Computed values

According to PBEsol on HSE06 geometries, the Cl-La pair (ClO–LaAl) in alpha-Al2O3 (charge 0, spin 1/2, about C1 symmetry, nucleus: Cl with 3 Al at 2.13 to 2.25 Å and 1 La at 2.61 Å, part of the defect, 2.61 Å from the atom with the most spin) (remark: this charge is never the stable one; the sign means little, as η is near 1) has a ³⁵Cl NQCC of 15.6 MHz. At the r²SCAN on HSE06 geometries level, the Cl-N pair (Cl_C–N_i) in 4H-CSi (4H polytype, charge -1, spin 1/2, on the hexagonal site of C, about Cs symmetry, nucleus: Cl with 3 Si at 1.94 to 2.41 Å and 1 N at 2.16 Å, part of the defect, 1.94 Å from the atom with the most spin) shows a ³⁵Cl NQCC of -12.8 MHz and a spin-up minus spin-down electron count in the atom's Voronoi cell of 0.012 electrons.